PET-MAD-S 1.6 (machine-learned potential) run on GaAlIn4P3Sb3 (space group Pmm2) finished: atomic volume = 28 A^3/atom